| Compound | Case | Functional | Remark | +1/0 trap level above the In₀.₅Ga₀.₅As valence band edge [eV] | Conduction band minimum of In₀.₅Ga₀.₅As minus the (+1/0) charge transition level [eV] | ε(+1/0) − E_VBM, a-Al₂O₃ [eV] | Depth of the (+1/0) defect level below the conduction band edge of amorphous Al₂O₃ [eV] | +1/-1 trap level above the In₀.₅Ga₀.₅As valence band edge [eV] | Conduction band minimum of In₀.₅Ga₀.₅As minus the (+1/-1) charge transition level [eV] |
|---|---|---|---|---|---|---|---|---|---|
| interstitial H near the interface of Al2O3 on cation-terminated In0.5Ga0.5As(001) | 0.1 Å into the amorphous Al2O3 from interface 1, the upper cation-terminated (001) face of In0.5Ga0.5As against Al2O3, bonded to 1 O at charge +1, bonded to 1 O at charge -1 | DFT-HSE06 | one site in one model; one charge is only metastable; the H stays a proton, with its electrons on the stack's own atoms; this method missed its lab check | 1.19 | -0.67 | 3.55 | 1.89 | 1.00 | -0.48 |